Calculated properties

Cl-terminated Ge(110), reaction Ge2H6(g) + Cl* → GeH3* + GeH3Cl(g) (exchange with a surface group; the two bonds swap partners) at a surface Ge atom, cell cross-section 1.36 nm² parallel to the surface
functional: r2SCAN+rVV10
remark: includes the strain of a crowded layer
zero-point correction to the adsorption energy before reaction: 0.02 eV

(110)-oriented MgF$_{2}$ surface, ligand transfer F* + Al(CH3)3 → CH3* + AlF(CH3)2, which hands CH3 to a top Mg atom (originally bonded to 5 F; already with 1 CH3 in place of as many F), simulation cell with a 1.58 nm² cross-section parallel to the surface
functional: r2SCAN+rVV10
zero-point correction to the adsorption energy before reaction: 0.03 eV

Si(100)-(2×1) passivated with one F per dimer atom (two per dimer), etch step (*Si)2(*SiF)GeF + HF(g) → (*Si)2GeF2 + *SiHF (HF breaking the Ge-Si dimer bond; Ge in place of the reacting Si atom), simulation cell with a 1.18 nm² cross-section parallel to the surface
functional: r2SCAN+rVV10
zero-point correction to the adsorption energy before reaction: 0.07 eV

GaN(0001) with co-adsorbed H on surrounding sites, reaction SiH2Cl2(g) + NH2* → NH(SiH2Cl)* + HCl(g) (exchange with a surface group; the molecule's Si atom gives one of its own H atoms to the leaving group, and takes the surface's) at a surface Ga atom, 75% H coverage of the top-layer atoms, H bonded to a neighbouring Ga, lateral cell area 1.05 nm²
functional: r2SCAN+rVV10
remark: the surface rearranged as it relaxed
zero-point correction to the adsorption energy before reaction: 0.03 eV

bare m-HfO$_{2}$($\bar{1}$11), reaction SiCl4 → SiCl3* + Cl* (dissociative adsorption), cell cross-section 1.31 nm² parallel to the surface
functional: r2SCAN+rVV10
zero-point correction to the adsorption energy before reaction: 0.03 eV
zero-point correction to the reaction energy (from the separated reactants to the product): 0.03 eV

otherwise hydrogen-covered (0001) face of 4H-SiC with bilayer steps, reaction Al(CH3)3(g) → Al(CH3)2* + CH3* (dissociative adsorption; Al(CH3)2 goes to the C atom and CH3 to the Si atom) at an atom of a step's edge and a top atom bonded to it (bare C and bare Si), cell cross-section 2.62 nm² parallel to the surface
functional: r2SCAN+rVV10
zero-point correction to the adsorption energy before reaction: 0.01 eV